Compound  Case  Method  Remark  Initial-state Ga 1s binding-energy shift (relative to its element's mean in the defect-free film) [eV]  Initial-state Ga 1s binding-energy shift (relative to the same atom without the defect) [eV]
In-Ga-Zn oxide (amorphous, 4:2:3 metal atomic ratio)  Ga atom (with a share of the trapped electrons; neighbours O at 1.90, 1.93 and 2.04 Å; nearest metal Zn at 2.60 Å; 1.69 Å from the defect) at an O vacancy (charge 0; the missing O was bonded to 1 In, 1 Ga and 1 Zn; nearest metals Ga at 1.7 Å, Zn at 1.9 Å, In at 2.4 Å, Zn at 3.0 Å and Zn at 3.5 Å)  r²SCAN  not checked against measurements; a learned potential made the glass; with the core hole its sign may differ  -0.08  -0.07